First-principles data

DFT (r2SCAN) run on SnSi₂₃ in P3m1 finished: rigidity modulus = 66 GPa, E-modulus = 159 GPa
DFT (r2SCAN) run on Zr₂BeGe₂SiSe in P4/nmm finished: rigidity modulus = 82 GPa, E-modulus = 200 GPa
DFT (r2SCAN) run on Mn₂GeO₆ in P4₂/mnm finished: rigidity modulus = 134 GPa, E-modulus = 343 GPa
r²SCAN+rVV10 run on RbZnP in P6₃/mmc finished: rigidity modulus = 30 GPa, E-modulus = 72 GPa
DFT (r2SCAN) run on CsSc₄Se₆ in Pmm2 finished: rigidity modulus = 18 GPa, E-modulus = 46 GPa
DFT (r2SCAN) run on Ba₄Ni₃O₁₀ in Cmce finished: rigidity modulus = 53 GPa, E-modulus = 138 GPa
DFT (r2SCAN) run on BaLa12Sn2TcO24 in R-3 finished: rigidity modulus = 35 GPa, E-modulus = 95 GPa
r²SCAN+rVV10 run on potassium thioantimonite in P2₁3 finished: rigidity modulus = 11 GPa, E-modulus = 27 GPa
DFT (r2SCAN) run on CaFe2O4-type BaGd₂O₄ finished: rigidity modulus = 57 GPa, E-modulus = 148 GPa
r²SCAN+rVV10 run on gold in P6₃/mmc finished: rigidity modulus = 18 GPa, E-modulus = 51 GPa; vs measured: Au (Fm-3m): shear modulus = 27 GPa (polycrystal, pure, annealed); Au (fcc, Fm-3m): Young's modulus = 79 GPa
DFT (r2SCAN) run on copper(I) perrhenate in Cmcm finished: rigidity modulus = 16 GPa, E-modulus = 42 GPa
DFT (r2SCAN) run on CoNiBeSi in P2₁ finished: rigidity modulus = 116 GPa, E-modulus = 292 GPa